Simulation summary

compound & case & functional & remark & result \\
\hline
transformation of HCl plus Al(OH)₂(PH₂)(H₂O) into PH₃ plus AlCl(OH)₂(H₂O) under aqueous conditions & un-ionized molecules at 1 M in pure water, without explicit solvation & LC-ωPBE-D3(BJ)/SMD//B3LYP-D4 & checked against only a few measurements & free-energy change ΔG from reactants to products at 25 °C -125.2 kJ mol⁻¹ \\
the aqueous reaction CH3COOH + SiF3(OSiH3) → SiF3(OC(O)(CH3)) + SiH3(OH) & undissociated molecules at 1 mol/L in pure water, no explicit solvent & LC-ωPBE-D3(BJ)/SMD//B3LYP-D4 & checked against only a few measurements & free-energy change ΔG from reactants to products at 25 °C 45.5 kJ mol⁻¹ \\
formation of GeH(OH)(ONH$_2$)(SiH$_3$) and SiH$_4$ from NH$_2$OH and GeH(OH)(SiH$_3$)$_2$ in aqueous solution & undissociated molecules at 1 mol/L in pure water, no explicit solvent & ωB97M-V/C-PCM//B3LYP-D4 & checked against only a few measurements & free-energy change ΔG from reactants to products at 25 °C -26.0 kJ mol⁻¹ \\
conversion of In(OH)$_2$(OInF$_2$(H$_2$O))(H$_2$O) into InF$_2$(OOH)(H$_2$O) and In(OH)$_3$(H$_2$O) by reaction with H$_2$O$_2$ in water & undissociated molecules at 1 mol/L in pure water, no explicit solvent & ωB97M-V/SMD//B3LYP-D4 & checked against only a few measurements & free-energy change ΔG from reactants to products at 25 °C 53.5 kJ mol⁻¹; electronic reaction energy ΔE 71.7 kJ mol⁻¹ \\
the aqueous reaction H3PO4 + AlCl2(AsH2)(H2O) → P(O)(OH)2(OAlCl2(H2O)) + AsH3 & undissociated molecules at 1 mol/L in pure water, no explicit solvent & r2SCAN-D4/SMD//B3LYP-D4 & checked against only a few measurements & free-energy change ΔG from reactants to products at 25 °C -114.4 kJ mol⁻¹ \\
aqueous reaction H2O + C6H8O3Si (SMILES O[Si](O)(O)c1ccccc1) → Si(OH)4 + C6H6 (SMILES c1ccccc1) & undissociated molecules at 1 mol/L in pure water, no explicit solvent & LC-ωPBE-D3(BJ)/SMD//B3LYP-D4 & checked against only a few measurements & free-energy change ΔG from reactants to products at 25 °C -105.0 kJ mol⁻¹ \\
the aqueous reaction H2O + Al(OH)2(PH2)(H2O) → PH3 + Al(OH)3(H2O) & undissociated molecules at 1 mol/L in pure water, no explicit solvent & ωB97M-V/C-PCM//B3LYP-D4 & checked against only a few measurements & free-energy change ΔG from reactants to products at 25 °C -97.5 kJ mol⁻¹ \\
reaction in water with HF and SiF$_3$(Ge(SiH$_3$)$_3$) as reactants and SiF$_4$ and GeH(SiH$_3$)$_3$ as products & undissociated molecules at 1 mol/L in pure water, no explicit solvent & r2SCAN-D4/SMD//B3LYP-D4 & checked against only a few measurements; the continuum hydrates HF too weakly & free-energy change ΔG from reactants to products at 25 °C -109.5 kJ mol⁻¹ \\
formation of GeH(OH)$_2$(ONH$_2$) and SiH$_4$ from NH$_2$OH and GeH(OH)$_2$(SiH$_3$) in aqueous solution & undissociated molecules at 1 mol/L in pure water, no explicit solvent & ωB97M-V/C-PCM//B3LYP-D4 & checked against only a few measurements & free-energy change ΔG from reactants to products at 25 °C -30.6 kJ mol⁻¹ \\
conversion of Ga(OH)$_2$(NHGaCl$_2$(H$_2$O))(H$_2$O) into GaCl$_2$(OOH)(H$_2$O) and Ga(OH)$_2$(NH$_2$)(H$_2$O) by reaction with H$_2$O$_2$ in water & undissociated molecules at 1 mol/L in pure water, no explicit solvent & r2SCAN-D4/SMD//B3LYP-D4 & checked against only a few measurements & free-energy change ΔG from reactants to products at 25 °C 11.1 kJ mol⁻¹ \\
formation of H$_2$SO$_4$ and SiH$_2$(OH)(SiH$_3$) from S(O)$_2$(OH)(OOH) and Si$_2$H$_6$ in aqueous solution & undissociated molecules at 1 mol/L in pure water, no explicit solvent & ωB97M-V/C-PCM//B3LYP-D4 & checked against only a few measurements & free-energy change ΔG from reactants to products at 25 °C -424.9 kJ mol⁻¹ \\
formation of GeH$_3$(OH) and GeCl(OH)$_2$(GeH$_3$) from HCl and Ge(OH)$_2$(GeH$_3$)(OGeH$_3$) in aqueous solution & undissociated molecules at 1 mol/L in pure water, no explicit solvent & ωB97M-V/SMD//B3LYP-D4 & checked against only a few measurements & free-energy change ΔG from reactants to products at 25 °C -40.4 kJ mol⁻¹; electronic reaction energy ΔE -41.4 kJ mol⁻¹ \\
aqueous reaction H2O + H16Ge10O2 (SMILES [OH][Ge]1([OH])[GeH]2[GeH2][GeH]3[GeH2][GeH]([GeH2]2)[GeH2][GeH]1[GeH2]3) → H18Ge10O3 (SMILES [OH][Ge]([OH])([OH])[GeH]1[GeH2][GeH]2[GeH2][GeH2][GeH2][GeH]([GeH2]2)[GeH2]1) & undissociated molecules at 1 mol/L in pure water, no explicit solvent & PBE0-D3(BJ)/SMD//B3LYP-D4 & checked against only a few measurements & free-energy change ΔG from reactants to products at 25 °C 28.2 kJ mol⁻¹ \\
the aqueous reaction NH2OH + Si(GeH3)4 → Si(GeH3)3(ONH2) + GeH4 & undissociated molecules at 1 mol/L in pure water, no explicit solvent & ωB97M-V/SMD//B3LYP-D4 & checked against only a few measurements & free-energy change ΔG from reactants to products at 25 °C -33.6 kJ mol⁻¹; electronic reaction energy ΔE -24.6 kJ mol⁻¹ \\
aqueous reaction S(O)2(OH)(OOH) + H16O2Si10 (SMILES O[Si]1(O)[SiH]2[SiH2][SiH]3[SiH2][SiH]([SiH2]2)[SiH2][SiH]1[SiH2]3) → H2SO4 + H16O3Si10 (SMILES O[Si]1(O)O[SiH]2[SiH2][SiH]3[SiH2][SiH]([SiH2]2)[SiH2][SiH]1[SiH2]3) & undissociated molecules at 1 mol/L in pure water, no explicit solvent & LC-ωPBE-D3(BJ)/SMD//B3LYP-D4 & checked against only a few measurements & free-energy change ΔG from reactants to products at 25 °C -530.0 kJ mol⁻¹ \\